Computed values

- RbW<sub>2</sub>O<sub>6</sub> in R3m, #160, non-spin-polarized: r²SCAN density 6.69 g/cm³, cohesive energy 6.05 eV/atom, states at Fermi level 0.931 per eV per atom
- HfRhSn in P-62c, #190: r²SCAN density 11.88 g/cm³, energy above competing phases -29 meV/atom, cohesive energy 5.79 eV/atom, states at Fermi level 0.38 per eV per atom
- hexagonal Sm(OH)<sub>3</sub>: HSE06+D3 density 5.37 g/cm³, energy above competing phases -25 meV/atom [experimental value: density = 5.25 g/cm³]
- La2Cu2Hg in Cmmm: r²SCAN density 8.39 g/cm³, energy above competing phases 9 meV/atom, cohesive energy 3.56 eV/atom, states at Fermi level 0.80 per eV per atom